First-principles data

With DFT (r2SCAN), we obtain for intermetallic Pd₂Pt₃In [Fddd] an elastic tensor component C44 of 78.9 GPa, an elastic tensor component C55 of 44.0 GPa and an elastic tensor component C66 of 88.0 GPa.
Calculations on lanthanum silver sulfide (LaAg₅S₄) [C2/m] with DFT (r2SCAN) yield an elastic tensor component C44 of 6.2 GPa, an elastic tensor component C55 of 22.2 GPa, an elastic tensor component C66 of 10.2 GPa, an elastic tensor component C15 of -13.0 GPa, an elastic tensor component C25 of -5.1 GPa and an elastic tensor component C35 of -6.0 GPa.
Calculations on intermetallic Ta₃Nb₄W [P4/mmm] with DFT (r2SCAN) yield an elastic tensor component C11 of 264 GPa, an elastic tensor component C12 of 180 GPa, an elastic tensor component C13 of 160 GPa, an elastic tensor component C33 of 284 GPa, an elastic tensor component C44 of 41.2 GPa and an elastic tensor component C66 of 63.5 GPa.
With DFT (r2SCAN), we obtain for Mg4MnB10 [P6/mmm] an elastic tensor component C11 of 455 GPa, an elastic tensor component C12 of 82.4 GPa, an elastic tensor component C13 of 21.1 GPa, an elastic tensor component C33 of 316 GPa and an elastic tensor component C44 of 75.5 GPa.
With DFT (r2SCAN), we obtain for DyAsS [Pnma] an elastic tensor component C44 of 100 GPa, an elastic tensor component C55 of 46.1 GPa and an elastic tensor component C66 of 46.0 GPa.
Calculations on Ni₂Mn₃WP₆O₂₄ [P1] with r²SCAN+U yield an elastic tensor component C44 of 44.9 GPa, an elastic tensor component C55 of 34.3 GPa, an elastic tensor component C66 of 46.1 GPa, an elastic tensor component C14 of -15.6 GPa, an elastic tensor component C15 of 6.2 GPa and an elastic tensor component C16 of -5.5 GPa.
With DFT (r2SCAN), we obtain for niobium molybdenum boride (NbMo₃B₄) [Amm2] an elastic tensor component C11 of 565 GPa, an elastic tensor component C12 of 186 GPa, an elastic tensor component C13 of 200 GPa, an elastic tensor component C22 of 530 GPa, an elastic tensor component C23 of 197 GPa and an elastic tensor component C33 of 529 GPa.
With DFT (r2SCAN), we obtain for scandium zinc antimonide (ScZnSb₂) [Cm] an elastic tensor component C46 of -2.8 GPa.
Calculations on PrHo3S6 [P21/m] with DFT (r2SCAN) yield an elastic tensor component C11 of 131 GPa, an elastic tensor component C12 of 39.4 GPa, an elastic tensor component C13 of 57.2 GPa, an elastic tensor component C22 of 138 GPa, an elastic tensor component C23 of 53.4 GPa and an elastic tensor component C33 of 142 GPa.
With DFT (r2SCAN), we obtain for barium strontium oxide (Ba₅SrO₆) [C2/m] an elastic tensor component C44 of 41.5 GPa, an elastic tensor component C55 of 41.9 GPa, an elastic tensor component C66 of 38.6 GPa, an elastic tensor component C15 of -3.4 GPa, an elastic tensor component C25 of 3.1 GPa and an elastic tensor component C35 of -0.2 GPa.
Calculations on intermetallic LaPdPt₂Ga₂ [P3̄m1] with DFT (r2SCAN) yield an elastic tensor component C11 of 215 GPa, an elastic tensor component C12 of 115 GPa, an elastic tensor component C13 of 93.0 GPa, an elastic tensor component C33 of 145 GPa, an elastic tensor component C44 of 35.2 GPa and an elastic tensor component C14 of 13.9 GPa.
With r²SCAN+rVV10, we obtain for cesium potassium oxide (CsK₂O) [P1̄] an elastic tensor component C44 of 0.5 GPa, an elastic tensor component C55 of 0.6 GPa, an elastic tensor component C66 of 4.8 GPa, an elastic tensor component C14 of -0.1 GPa, an elastic tensor component C15 of 0.0 GPa and an elastic tensor component C16 of 0.2 GPa.